Simulation summary

Compound  Space group  Theory  Computed VBM–CBM gap [eV]
Pt2AgSe4  P2/m, no. 10  HSE06  0.67
Bi2AuAgRb4  C2/m, no. 12  r²SCAN+rVV10  1.24
Zn6Ag5La3  Immm, no. 71  r2SCAN  0.00
NpTlRbSe3  P2_1/m, no. 11  r²SCAN+rVV10  0.87